Calculated properties

formula  symmetry  case  functional  remark  result
a-GaZnO (Ga:Zn = 1:1)  -  O atom (bonded to 2 Ga and 1 Zn at 1.83 to 1.91 Å), defect-free, melt-quenched sample 7  r2SCAN meta-GGA  such values missed their lab check; a learned potential made the glass  quadrupole coupling C_Q of ¹⁷O 5.90 MHz; field-gradient asymmetry η 0.41
GaAlAs₂ (P-4m2) with a substitutional Be concentration of 6.8×10²⁰/cm³ (6.25% of Al lattice sites)  -  ordered alloy, periodically repeated neutral dopants, lattice constants fixed at the undoped r2SCAN values, no SOC  HSE06 on r²SCAN geometries  this method missed its lab check  optical effective mass along c (undoped host with as many holes in rigid bands) 0.467 m_e; optical effective mass perpendicular to c (undoped host with as many holes in rigid bands) 0.471 m_e
gas-phase dissociation Ta(NEt)Cl3 → TaCl3 + NEt  -  -  CCSD(T)//ωB97X-D3(BJ)  not checked against measurements; a ground state's spin is unsure  bond dissociation energy at 0 K 6.30 eV
amorphous indium gallium zinc oxide with an atomic ratio of In:Ga:Zn = 2:1:3  -  O atom (bonded to 4 Zn; 3.06 Å from the defect) at an O vacancy (charge 0; the missing O was bonded to 2 In and 2 Zn; nearest metals Zn at 1.4 Å, In at 1.8 Å, Zn at 1.9 Å, In at 2.5 Å and In at 3.5 Å)  HSE06 on r²SCAN geometries  such values missed their lab check; a learned potential made the glass  quadrupole coupling C_Q of ¹⁷O 3.10 MHz
loss of the cyclic C(CH₂)CHCHCHCH ligand from adsorbed Rh(cyclo-C(CH₂)CHCHCHCH) to the Rh(100) surface, leaving Rh*  -  -  optB88-vdW//rev-vdW-DF2  the same calculation in rev-vdW-DF2 missed its lab check; an adsorbate's ring lies on the surface, and has nearly left its metal  activation barrier from the adsorbed reactant 0.70 eV
the first transition state in the aqueous oxidation of the Si-Si bond of Si(OH)3-SiH2OH (a cluster model of silicon) by peracetic acid  -  3 further explicit waters, etchant at 1 mol/L, multistep oxidation; at this point: Si-O forms  ωB97M-V/SMD//B3LYP-D4  -  Si-Si Wiberg bond order (bond to the leaving group) 0.85; intrinsic atomic orbital charge on the central Si 1.53 e; intrinsic atomic orbital charge on the leaving Si 0.73 e
individual F atom on the (0001) surface of Zn  -  -  transition-state theory on PBEsol with r²SCAN+rVV10's prefactor  the same calculation in r2SCAN+rVV10 missed its lab check on barriers; only a scale, as the barrier is under 3 kT  rate per path of hopping in the easiest direction (25 °C) 4.9e+11 s⁻¹; rate per path of hopping in the easiest direction (100 °C) 7.3e+11 s⁻¹; rate per path of hopping in the easiest direction (250 °C) 1.2e+12 s⁻¹; rate per path of hopping in the easiest direction (400 °C) 1.5e+12 s⁻¹
V_O near the m-HfO₂(001)/a-SiO₂ interface  -  2.2 Å into the amorphous SiO2 from interface 1, total charge 0, reaction: among the atoms of Si-Si + HCl, a step that breaks Si-Si and Cl-H and forms Hf-Cl, Hf-O, Si-Cl, Si-O and Si-H  r2SCAN meta-GGA  one path at one site in one model; not checked against measurements  reaction energy (final less initial state) -2.15 eV
Ti2AlC  P63/mmc  Au on Al's site  RPBE on r²SCAN geometries  not checked against measurements  solution energy (against bulk Au and bulk Al) 0.30 eV
interfacial O vacancy in the SiO₂/Si(001) model 2  -  1.4 Å into the Si from interface 1, total charge 0, reaction: Si-Si + HCl → Si-Cl + H-Si  HISS + transition-state theory with a kT/h prefactor  one path at one site in one model; may include a change elsewhere in the stack; not checked against measurements  log10 of the zero-point-corrected forward rate per second (at 125 °C) -6.9; log10 of the zero-point-corrected forward rate per second (at 400 °C) 1.4; log10 of the zero-point-corrected reverse rate per second (at 125 °C) -6.6; log10 of the zero-point-corrected reverse rate per second (at 400 °C) 1.6
alpha-Al2O3  R-3c  Te on O's site, net spin 1 μB at charge +3 and 0 μB at charge +2, in a metastable form at charge +2  DD-r²SCAN  one charge is never the lowest (negative U)  mass-weighted displacement ΔQ between the charge states (+3/+2) 3.24 amu^½ Å; largest displacement of an atom between the charge states (+3/+2) 0.24 Å
third intermediate in the aqueous cleavage of the Hf-O bond of Hf(OH)3-OHf(OH)3 (a cluster model of HfO2) by HO2⁻ (keeping its O-O bond)  -  3 further explicit waters, etchant at 1 mol/L, a path on which the metal first binds the new group; at this point: with the bond whole and a new group other than water on the metal  ωB97M-V/SMD//B3LYP-D4  -  Hf-O Wiberg bond order (bond to the leaving group) 0.46; intrinsic atomic orbital charge on the central Hf 1.66 e; intrinsic atomic orbital charge on the leaving O -0.82 e